Computed values

single Co adatom on the Cu(100) surface alloy with 25 at.% Al in the outermost layer / GGA-PBEsol (remark: not checked against measurements; the added element's arrangement is assumed) / hopping diffusion barrier E_hop along the lowest-barrier direction: 0.790 eV / activation barrier for atomic exchange between the adatom and the surface layer: 0.793 eV